PBEsol predicts that TlRb2CsCl4 (I4/mmm) has an average electron effective mass of 0.71 m0.
rev-vdW-DF2 predicts that ordered In0.25Ga0.25Al0.5Sb (Pmm2) (remark: doubtful) has an average electron effective mass of 0.12 m0.
LDA predicts that Bi2Ag3K3 (R-3m) has an average electron effective mass of 0.16 m0.
WC predicts that CdNaKTe2 (I-4m2) has an average electron effective mass of 0.13 m0.
TASK gives ordered Cd0.5Zn0.5Se0.25Te0.75 (R3m) an average electron effective mass of 0.15 m0.
LDA predicts that ordered K0.5Rb1.5Se0.5Te0.5 (R3m) has an average electron effective mass of 0.28 m0.
r²SCAN predicts that Ga4NAs2Sb (I-42m) has an average electron effective mass of 0.05 m0.
r²SCAN predicts that Rb2PbSb2 (Ibam) has an average electron effective mass of 1.31 m0.
r2SCAN+D3(BJ) predicts that TiGe2O6 (P-31m) has an average electron effective mass of 1.34 m0.
r²SCAN predicts that Mg2Zn3S4Se (R3m) has an average electron effective mass of 0.21 m0.
vdW-DF2 predicts that PtMnO3 (R-3) has an average electron effective mass of 2.29 m0.
PBEsol+D3(BJ) predicts that Zn2CaCs2Se3S (Cm) has an average electron effective mass of 0.24 m0.
PBEsol predicts that SnZrBa2O6 (P4/mmm) has an average electron effective mass of 0.31 m0.
r2SCAN+D3(BJ) gives ordered MgAl1.5In0.5Se4 (R-3m) an average electron effective mass of 0.30 m0.
r2SCAN+rVV10 gives PtSn2S6 (P-3m1) an average electron effective mass of 0.45 m0.
LDA gives NiSiS3 (C2/m) an average electron effective mass of 0.62 m0.